Simulation summary

formula & space group & case & functional & remark & result \\
\hline
Ti$_3$AsN & P6$_3$/mmc, hexagonal & - & MS2 & - & atomic volume 13.6 Å³/atom \\
VSe (vanadium monoselenide) & P6$_3$/mmc, hexagonal & (0001) plane strained biaxially by -2.4% & HSE06 & not the ground state; doubtful & calculated band gap 1.39 eV \\